Within DFT-r2SCAN, 4H-tin disulfide (P6_3mc, no. 186) (+1% uniaxial strain along [11-20]) is found to have an energy at which optical absorption first reaches 10 per micrometre of 3.064 eV, a reflectance (589 nm) of 24.12 %, a n at 589 nm of 2.930, an extinction coefficient at 589 nm of 0.014, a n at 193 nm of 2.558 and an extinction coefficient at 193 nm of 2.255. In the lab, unstrained SnS2 (P-3m1) shows a refractive index of 2.85 (in the basal plane).

Within DFT (LDA), rhombohedral Rb2KCu3Bi2 (R-3m, no. 166) is found to have an energy at which optical absorption first reaches 10 per micrometre of 1.579 eV, a reflectance (589 nm) of 44.23 %, a n at 589 nm of 4.007, an extinction coefficient at 589 nm of 1.915, a n at 193 nm of 0.719 and an extinction coefficient at 193 nm of 1.305.

orthorhombic Zn5CdSiO8 (Immm, no. 71) was studied in DFT-r2SCAN, where its energy at which optical absorption first reaches 10 per micrometre equals 3.810 eV, its reflectance (589 nm) equals 12.49 %, its n at 589 nm equals 2.093, its extinction coefficient at 589 nm equals 0.006, its n at 193 nm equals 1.963 and its extinction coefficient at 193 nm equals 0.697.

Within GW (G0W0 from HSE06), monoclinic indium niobate (P2/c, no. 13) (+1.5% uniaxial strain along [010]) is found to have an energy at which optical absorption first reaches 10 per micrometre of 5.609 eV, a reflectance (589 nm) of 12.81 %, a n at 589 nm of 2.115, an extinction coefficient at 589 nm of 0.000, a n at 193 nm of 3.118 and an extinction coefficient at 193 nm of 1.177.

CaCdMo2O8 (I-4) was studied in DFT-r2SCAN, where its energy at which optical absorption first reaches 10 per micrometre equals 4.081 eV, its reflectance (589 nm) equals 15.82 %, its n at 589 nm equals 2.321, its extinction coefficient at 589 nm equals 0.000, its n at 193 nm equals 2.261 and its extinction coefficient at 193 nm equals 0.694.

Within GW (G0W0 from HSE06), tetragonal Cd2Zn2SeTe3 (P-4m2, no. 115) is found to have an energy at which optical absorption first reaches 10 per micrometre of 3.063 eV, a reflectance (589 nm) of 23.80 %, a n at 589 nm of 2.904, an extinction coefficient at 589 nm of 0.043, a n at 193 nm of 1.987 and an extinction coefficient at 193 nm of 2.213.

tetragonal antimonyl chloride (P4/nmm, no. 129) was studied in HSE06+D3, where its energy at which optical absorption first reaches 10 per micrometre equals 4.410 eV, its reflectance (589 nm) equals 17.45 %, its n at 589 nm equals 2.435, its extinction coefficient at 589 nm equals 0.000, its n at 193 nm equals 2.812 and its extinction coefficient at 193 nm equals 1.513.

Within DD-RSH-CAM, AsF3 (Ama2) is found to have an energy at which optical absorption first reaches 10 per micrometre of 10.10 eV, a reflectance (589 nm) of 3.255 %, a n at 589 nm of 1.440, an extinction coefficient at 589 nm of 0.000, a n at 193 nm of 1.531 and an extinction coefficient at 193 nm of 0.000.